{"compound": "Cl-exchanged Si(111):H (one H per top Si atom) with 0.9 H per nm² converted to Cl", "system": "removal of one surface atom as SiCl(g), surface unit cell of 1.15 nm²", "method": "HSE06//r²SCAN+rVV10", "remark": "not checked against measurements; an upper bound", "energy required for removal at the least strongly held site found, any ligands being taken from the surface [eV]": 6.28}